DFT results

compound; symmetry; system; measured; method; remark; result
hexagonal plumbous oxide; P6₃mc; sheet, 4 ML; -; r2SCAN+rVV10; -; me* 0.59 m_e
triclinic In₆Y₉Zr; P1; well-separated dopants; -; PBEsol; -; "DOS within ~0.4 eV of EF 1.015 states/eV per atom; energy of the pair relative to the two isolated defects 0.664 eV"
orthorhombic Hf₂IrO₈W; Cmm2; -; -; r2SCAN; -; DOS within ~0.4 eV of EF 0.177 states/eV per atom
alpha-germanium(II) selenide; -; Rh_Ge center, on 1 of 16 sublattice sites; -; HSE06; -; "calculated gap between the highest occupied and lowest unoccupied levels 0.728 eV; cell spin magnetic moment 1 Bohr magnetons; largest local spin magnetic moment μ_spin 0.576 Bohr magnetons"
(0001) hexagonal Au₂Ga₂Sn surface; P6₃/mmc; thickness t = 19.1 Å; -; HSE06; doubtful: it includes the strain energy of another functional's geometry; specific surface energy 0.78 J/m2
OSbSe; -; Te_Sb center in a sheet, on 1 of 10 sublattice sites; -; HSE06; -; "calculated largest Eg near the Fermi energy 2.155 eV; calculated gap between the highest occupied and lowest unoccupied levels 0.000 eV"
CoTi₂; -; (001) film, ~10 Å thick ({100} of the parent cubic lattice), outermost Ti replaced by V; -; MS-PBEl; -; magnetization M 0.94 Bohr magnetons per atom
RuO2; P42/mnm; -; a = 4.51, c = 3.11 Å (tetragonal), density = 6.97 g/cm³ (tetragonal, relative density); r2SCAN; -; "a-axis length 4.483 Å; lattice constant c 3.112 Å; mass density 7.064 g/cm3; average nearest-neighbor distance 1.936 Å; shortest interatomic distance 1.936 Å"
KLaFe2O6; P4/mmm; neutral La-on-K antisite, 40-atom cell, from the pure elements; -; r2SCAN; doubtful; E_f -6.47 eV
VTc; Pm-3m; (110) surface, 4.2 Å film; -; HSE12s; -; calculated energy band gap 0.00 eV
monoclinic CdMg₃S₆Zn₂; Cm; -; -; sX-LDA; -; "calculated largest Eg near the Fermi energy 2.903 eV; calculated gap between the highest occupied and lowest unoccupied levels 2.903 eV"
Rb2K2CdP2; R-3m; (11-20) surface, 14.5 Å film; -; HSE06; -; calculated direct band gap 0.942 eV
monoclinic Ag₃O₈PdSc₃; C2/m; Cd_Ag center (site 2 of 2), on 1 of 6 sublattice sites; -; PBEsol; doubtful: the moment doesn't fit the electron count, so bands are partly filled on this k-mesh; "cell spin magnetic moment 0.698 Bohr magnetons; largest local spin magnetic moment μ_spin 0.185 Bohr magnetons"
(111) L12 Cu₃Zn surface; -; thickness t = 8.4 Å; -; r2SCAN; -; specific surface energy 1.40 J/m2
GaAlNP; Pmc21; (110) surface, 6.1 Å film; -; r2SCAN; -; electron affinity (EA) 3.12 eV
monoclinic silicon(IV) oxide; Cc; Sb_Si center (site 2 of 2), on 1 of 12 sublattice sites; -; r2SCAN+D3(BJ); -; energy of substitution 6.52 eV